Computed values

Compound	Case	Functional	Remark	Bader charge on the reacting Cu atom in the transition state [e]	Bader charge on the reacting C atom in the transition state [e]	Bader charge on the reacting H atom in the transition state [e]
bare Cu(111)	reaction Hf(NEtMe)4 → C12H31HfN4* + H* (by C-H scission; Hf(NEtMe)4 = tetrakis(ethylmethylamido)hafnium) at a full inhibitor layer of acetic acid (bound by AcOH → C2H3O2* + ½ H2; 6.7 per nm²), 1.48 nm² cell	r²SCAN+rVV10	the inhibitors move aside, over an unknown barrier	0.12	0.51	-0.21